Compound & Symmetry & Functional & Optical dielectric constant & Lattice contribution to the static dielectric constant & Refr. index & Birefringence & Reflectivity below the band gap & Electronic part of the polarisability (α_el) [Å³ per formula unit] \\
\hline
C₄H₆CoO₆ & P2₁/c & r2SCAN+U+rVV10 and HSE06 & 2.59 & 1.65 & 1.61 & 0.077 & 0.055 & 12.2 \\